Calculated properties

1. IrPt6CuSi4 (#111): r2SCAN meta-GGA cell volume per atom 15.1 Å^3/atom
2. Mg2Cd5Be3S10 (#82): HSE06 hybrid DFT cell volume per atom 20.9 Å^3/atom
3. TlBa6Bi5Cl30 (#2): HSEsol cell volume per atom 32.0 Å^3/atom
4. Ag2HgSiSe4 (Pmn21): r2SCAN+rVV10 cell volume per atom 25.3 Å^3/atom